Simulation summary

With PBEsol, we obtain for the O6Rh2W (001) surface in P42/mnm (d_slab = 4.5 Å) a vacuum work function of 4.98 eV.